DFT results

We ran RPBE on Dy2S3 in Pnma and found that its formation energy from the elements is -1.98 eV atom⁻¹.